Computed values

NbC (space group Fm-3m), Re migration by the vacancy mechanism, on Nb's site, paired with a vacancy of Nb / RPBE on r2SCAN geometries (remark: not checked against measurements; the ideal crystal is unstable in this method) / impurity–vacancy binding energy (positive if attractive) 0.30 eV
amorphous-phase TiSi₂O₆, reaction Si-O + H2O → Si-OH + H-O of one molecule with one Si-O bond, at one 1.61 Å bond picked for a low transition state, with the attacked Si bonded to 4 O, and the leaving O to 1 Si and 2 Ti at angles of 111° and 138° to the bond, with the molecule beside it, before it reacts / r2SCAN+rVV10 (remark: a learned potential made the glass; other bonds change too) / attacked-Si Bader charge 3.25 e / net atomic charge of the leaving O from Bader analysis -1.44 e / QTAIM charge of the molecule's O atom -1.32 e / AIM charge on the hydrogen atom being transferred 0.68 e
amorphous indium gallium zinc oxide with an atomic ratio of In:Ga:Zn = 2:1:3, O atom (bonded to 2 In and 2 Zn; 2.58 Å from the defect) at an O vacancy holding one H (charge -1; as H on metal; the missing O was bonded to 3 In and 1 Zn; nearest metals In at 2.0 Å, In at 2.1 Å, Zn at 2.4 Å, Zn at 3.2 Å and Zn at 3.2 Å) / r²SCAN (remark: not checked against measurements; a learned potential made the glass; it may ionize in a larger cell; metals trap two of the electrons, and in HSE06 such forms are almost never as stable as charge +1; includes a lasting rearrangement of the glass; without the cell's charged background, about 0.2 eV higher per unit of positive charge; with the core hole its sign may differ) / initial-state O 1s core-level binding energy shift relative to the O average in the defect-free film 0.36 eV / initial-state contribution to the O 1s binding energy shift, referenced to the same atom with no defect present -0.21 eV
amorphous indium gallium zinc oxide with an atomic ratio of In:Ga:Zn = 3:1:1, Zn atom (bonded to 4 O; to 5 O without the defect; 2.27 Å from the defect) at an O vacancy (charge +2; the missing O was bonded to 2 In, 1 Ga and 1 Zn; nearest metals Zn at 2.3 Å, In at 2.5 Å, In at 2.7 Å, Ga at 2.9 Å and In at 3.1 Å) / r²SCAN (remark: not checked against measurements; a learned potential made the glass; without the cell's charged background, about 0.2 eV higher per unit of positive charge; with the core hole its sign may differ) / initial-state Zn 1s core-level binding energy shift relative to the Zn average in the defect-free film 0.27 eV / initial-state contribution to the Zn 1s binding energy shift, referenced to the same atom with no defect present 0.22 eV